Compound; Symmetry; Functional; Formation energy from the elements [eV atom⁻¹]
rhombohedral Cu2ZnSi; R3m, no. 160; r2SCAN meta-GGA; 0.03
GdIrBr6; C2; r²SCAN+rVV10; -1.20
α-magnesium diphosphate; P2_1/c, no. 14; r2SCAN meta-GGA; -2.77
orthorhombic FrNa2BS3; Pmmn, no. 59; r²SCAN+rVV10; -1.17
monoclinic Pa2Pu2S7; Cm, no. 8; r2SCAN meta-GGA; -2.02
rhombohedral Zr3TaCr8; R3m, no. 160; r2SCAN meta-GGA; 0.15
orthorhombic TmFe6Ge6; Immm, no. 71; r2SCAN meta-GGA; -0.22
orthorhombic SrPdO3; Pnma, no. 62; r2SCAN meta-GGA; -1.58